Simulation summary

At the DFT-r2SCAN level, vacancy-mediated sodium diffusion in intermetallic Ru2Al3 (space group No. 139) (Ru-substitutional, in a pair with V_Ru, rich limits at Δμi = 0 or zero vacancy formation energy, whichever is reached first, without other compounds) (remark: this method missed its lab check; an upper bound; diffusion in real samples may be far faster) shows an activation energy for diffusion including vacancy formation in the ruthenium-rich limit of 5.28 eV and an activation energy for diffusion including vacancy formation in the aluminum-rich limit of 3.37 eV.
According to PBEsol on r2SCAN geometries, vacancy-mediated tungsten diffusion in MoP (molybdenum phosphide) (space group No. 187) (Mo-substitutional, in a pair with V_Mo, rich limits at Δμi = 0 or zero vacancy formation energy, whichever is reached first, without other compounds) (remark: the same calculation in r2SCAN missed its lab check; a structure wasn't relaxed in its final electronic state; diffusion in real samples may be far faster) has an activation energy for diffusion including vacancy formation in the molybdenum-rich limit of 6.79 eV and an activation energy for diffusion including vacancy formation in the phosphorus-rich limit of 5.27 eV.
At the RPBE on r2SCAN geometries level, vacancy-mediated tungsten diffusion in Al (space group No. 225) (substituting for Al, as a complex with a vacant Al site) (remark: the same calculation in r2SCAN missed its lab check on differences between solutes) shows an activation energy for diffusion including vacancy formation, thermal equilibrium vacancies of 2.90 eV and an extrinsic diffusion activation energy (fixed vacancy concentration) of 2.35 eV.
According to optB86b-vdW on r2SCAN geometries, Ag migration by the vacancy mechanism in TiSi (space group Pnma) (on Ti's site, paired with a vacancy of Ti, axes b < c < a, rich limits set by the pure elements or spontaneous vacancies, ignoring other compounds) (remark: the same calculation in r2SCAN missed its lab check; diffusion in real samples may be far faster) has an activation energy for diffusion including vacancy formation in the titanium-rich limit of 6.05 eV and an activation energy for diffusion including vacancy formation in the silicon-rich limit of 4.51 eV.
According to PBEsol on r2SCAN geometries, Hf migration by the vacancy mechanism in OsAl (space group Pm-3m) (starting from Hf on Os's site and a vacancy of Os, whose lowest pair has Hf moved to Al's site, rich limits set by the pure elements or spontaneous vacancies, ignoring other compounds) (remark: the same calculation in r2SCAN missed its lab check; an upper bound; diffusion in real samples may be far faster) has an activation energy for diffusion including vacancy formation in the osmium-rich limit of 4.35 eV and an activation energy for diffusion including vacancy formation in the aluminum-rich limit of 3.64 eV.